Crystal; Space group; Case; Functional; Remark; Result; experiment
CuNi3TbB; P6/mmm; -; r2SCAN; -; "ρ_calc 9.14 g/cc; energy relative to the most stable decomposition products -41 meV/atom; total DOS at the Fermi energy 0.49 per eV per atom"; -
Al4MgSc5; P4/mmm; -; G0W0@r2SCAN; -; "G0W0 quasiparticle lifetime of electrons 2 eV above the Fermi level 3.4 fs; mean free path for inelastic scattering of 2 eV electrons at the G0W0 level 0.9 nm; mean free path for inelastic scattering of 5 eV electrons at the G0W0 level 0.3 nm; τh at 2 eV (G₀W₀) 4.9 fs; G0W0 hole inelastic mean free path at 2 eV 2.68 nm"; -
L12 Ru3Nb; -; -; PBEsol; -; heat of formation -0.12 eV per atom; -
Ta2BS; P63/mmc; -; r2SCAN, from the optical spectrum; -; plasma frequency of the conduction electrons 5.24 eV; -
cation-ordered rocksalt NbLi3O4; -; -; HSE06; -; heat of formation -2.50 eV per atom; -
BaZn2O3; Cmc21; temperature: 300; HSE06; -; κL along c at room temperature (HSE06, phonon BTE) 3.89 W/m-K; -
YBeBi; Cmcm; -; r2SCAN+rVV10; -; K0 37 GPa; -
VO; Pmmn; -; HSE06; without scattering by spins; "κL along a at room temperature (HSE06, BTE) 67.70 W/m-K; κL along b at room temperature (BTE, HSE06) 57.92 W/m-K; κL along c at room temperature (HSE06, phonon BTE) 49.38 W/m-K; average isotopically pure lattice thermal conductivity at room temperature (BTE, HSE06) 58.37 W/m-K; highest principal lattice thermal conductivity at room temperature from the Peierls–Boltzmann equation with the HSE06 hybrid functional 67.70 W/m-K"; -
Mg2GeSiN4; I-4; -; HSE06; -; calculated band gap Eg 4.78 eV; -
S4N4; I-42m; (211) surface; r2SCAN; -; surface energy 0.03 J/m²; -
Zn4TeSe3; R3m; -; Boltzmann equation in r2SCAN; -; "proportion of κL due to wave-like phonon tunnelling at room temperature (Boltzmann equation, r2SCAN) 1.49 %; lattice thermal conductivity anisotropy ratio κ_max/κ_min at room temperature (BTE, r2SCAN) 1.26; smallest principal value of the lattice thermal conductivity tensor at room temperature calculated with the r²SCAN functional 9.80 W/m-K; mean phonon Γ/ω at room temperature (r2SCAN BTE) 0.96 %; BTE-calculated mean phonon thermal conductivity κph at room temperature using the r²SCAN functional 11.50 W/m-K"; -
ScVO8Te2; P21/c; -; perturbation theory (r2SCAN); -; electronic relative permittivity εel provided to AMSET 3.9; -
Ta2NiS4; P-3m1; -; r2SCAN+rVV10; -; "maximum local magnetic moment 0.88 μ_B; spontaneous magnetization 0.00 T; magnitude of the spin polarisation P at the Fermi energy 0.00 %; E(lowest non-FM order) − E(FM) -8 meV per magnetic atom"; -
Pd3Se2; R32; -; G0W0@r2SCAN; -; "G0W0 quasiparticle lifetime of electrons 2 eV above the Fermi level 5.9 fs; mean free path for inelastic scattering of 2 eV electrons at the G0W0 level 2.8 nm; mean free path for inelastic scattering of 5 eV electrons at the G0W0 level 1.7 nm; τh at 2 eV (G₀W₀) 6.1 fs; G0W0 hole inelastic mean free path at 2 eV 0.8 nm"; -
SrGe(BO3)2; R-3; -; a photodiode's simulation (drift-diffusion, with HSE06's gap and AMSET on r2SCAN's bands); for evenly absorbed light, since the calculation absorbs none; "photodetector bandwidth 0.17 GHz; photodiode saturation current density 44.4 A/cm²"; -
Zn2SiS4; I-42m; temperature: 300; Boltzmann equation in PBEsol; -; "directionally averaged lattice thermal conductivity κl at room temperature from the phonon BTE with PBEsol force constants 12.07 W/m-K; phonon thermal conductivity κph in the direction where it is lowest, from the Boltzmann equation with the PBEsol functional at room temperature 10.83 W/m-K; ratio of highest to lowest directional lattice thermal conductivity at room temperature from the Boltzmann transport equation with PBEsol 1.34; mean relative phonon linewidth at room temperature (BTE, PBEsol) 1.52 %; coherence fraction κC/κL at room temperature (PBEsol, BTE) 0.77 %"; -
ThRu3C; Pm-3m; (100) surface; r2SCAN; -; surface energy 2.16 J/m²; -
CdMgSe2; Pna21; -; HISS; -; "calculated bandgap energy Eg from HISS 3.01 eV; calculated smallest vertical gap relative to the band gap Eg, both from HISS 0.00 eV"; -
double perovskite LiBa2ReO6; Fm-3m; (110) surface; r2SCAN+rVV10; -; surface energy 0.90 J/m²; -
Ge2SeS2; Cc; -; r2SCAN's bands fitted to HSE06's (with spin-orbit coupling); -; input bandgap (HSE06+SOC) 2.18 eV; -
Ca2Si3; Cmcm; -; G0W0@r2SCAN; -; "G0W0 quasiparticle lifetime of electrons 2 eV above the Fermi level 4.8 fs; mean free path for inelastic scattering of 2 eV electrons at the G0W0 level 2.5 nm; mean free path for inelastic scattering of 5 eV electrons at the G0W0 level 0.57 nm; τh at 2 eV (G₀W₀) 5.4 fs; G0W0 hole inelastic mean free path at 2 eV 1.9 nm"; -
Zn5Ag; P-62m; -; PBEsol; -; "ρ_calc 8.43 g/cc; energy relative to the most stable decomposition products -10 meV/atom; total DOS at the Fermi energy 0.15 per eV per atom"; -
1T-VCl2; -; -; r2SCAN+rVV10; -; calculated band gap Eg 2.51 eV; -
GaAgGeO4; R3c; -; r2SCAN; -; heat of formation -1.48 eV per atom; -
double perovskite ScSr2SbO6; P21/c; -; r2SCAN; -; "ρ_calc 5.58 g/cc; energy relative to the most stable decomposition products -94 meV/atom; cohesive energy of the solid 5.69 eV per atom"; ScSr2SbO6 (tetragonal): density 5.49 g/cm³
Ni15O16; R-3m; -; r2SCAN; -; cell volume per atom 9.2 Å3/atom; -
Zn2Er; Imma; (031) surface; r2SCAN; -; surface energy 1.39 J/m²; -
AlGeSe; R-3m; -; G0W0@r2SCAN, before the exciton; -; calculated Eg (G0W0, no excitonic correction) 1.71 eV; -
Bi2NiO6; P42/mnm; -; Boltzmann equation in r2SCAN+U; without scattering by spins; "lattice thermal conductivity anisotropy κ_max/κ_min at room temperature (r2SCAN+U, BTE) 1.05; lattice thermal conductivity along the least conductive direction at room temperature (BTE, r2SCAN+U) 10.69 W/m-K; average lattice thermal conductivity at room temperature (r2SCAN+U) 10.9 W/m-K"; -
Sc2Sr2O5; Pbam; -; r2SCAN; -; "modulus of rigidity 45 GPa; elastic modulus 118 GPa"; -
double perovskite WCa3O6; -; (11-3) surface; r2SCAN+rVV10; -; surface energy 1.36 J/m²; -
Nb3Si2; P4/mbm; -; r2SCAN; -; net magnetization 0.00 μB/atom; -